Simulation summary

compound; method; remark; result
oxygen vacancy in amorphous In–Zn–O (In:Zn = 1:1); hybrid DFT (HSE06); "a learned potential made the glass; probably too shallow; leaves out levels buried in the valence band; some of its traps are shallow in r2SCAN, and may ionise in a larger cell"; inter-site standard deviation of the occupied defect-state Kohn-Sham eigenvalue, charge 0 0.37 eV
H_i defect in amorphous In-Zn oxide, cation ratio In:Zn = 1:2; DFT (r2SCAN); "a learned potential made the glass; not checked against measurements; leaves out levels buried in the valence band; some of its traps are shallow in r2SCAN, and may ionise in a larger cell"; standard deviation over sites of the filled Kohn-Sham defect level (charge -1, as a hydroxyl beside two trapped electrons) 0.32 eV
interstitial hydrogen in amorphous InGaZnO4 quenched at 3 K/ps; DD-PBE0; "a learned potential made the glass; not checked against measurements; leaves out levels buried in the valence band; some of its traps are shallow in r2SCAN, and may ionise in a larger cell"; standard deviation over sites of the filled Kohn-Sham defect level (charge -1, as a hydroxyl beside two trapped electrons) 0.51 eV
one H atom captured in an O vacancy in a-InGaZnO_x (In:Ga:Zn = 5:1:3); HISS; "a learned potential made the glass; not checked against measurements; leaves out levels buried in the valence band; some of its traps are shallow in r2SCAN, and may ionise in a larger cell"; inter-site standard deviation of the occupied defect-state Kohn-Sham eigenvalue, charge -1 0.29 eV
an O vacancy in amorphous In-Ga-Zn oxide (In:Ga:Zn = 1:2:1); DD-PBE0; "a learned potential made the glass; may be too deep; leaves out levels buried in the valence band"; inter-site standard deviation of the occupied defect-state Kohn-Sham eigenvalue, charge 0 0.35 eV
oxygen vacancy (V_O) in amorphous indium gallium zinc oxide with In:Ga:Zn = 4:1:1; HSE06 (relaxed in HSE06); "a learned potential made the glass; probably too shallow; leaves out levels buried in the valence band; some of its traps are shallow in r2SCAN, and may ionise in a larger cell"; inter-site standard deviation of the occupied defect-state Kohn-Sham eigenvalue, charge 0 0.28 eV
oxygen vacancy (V_O) in amorphous indium gallium zinc oxide with In:Ga:Zn = 1:1:4; DFT (r2SCAN); "a learned potential made the glass; probably too shallow; leaves out levels buried in the valence band; some of its traps are shallow in r2SCAN, and may ionise in a larger cell"; inter-site standard deviation of the occupied defect-state Kohn-Sham eigenvalue, charge 0 0.30 eV
oxygen vacancy in amorphous In–Zn–O (In:Zn = 2:1); HSE06 (relaxed in HSE06); "a learned potential made the glass; probably too shallow; leaves out levels buried in the valence band; some of its traps are shallow in r2SCAN, and may ionise in a larger cell"; inter-site standard deviation of the occupied defect-state Kohn-Sham eigenvalue, charge 0 0.26 eV